[r²SCAN] cubic Cu2HfIn (110) (Fm-3m, #225): surface energy = 1.57 J/m²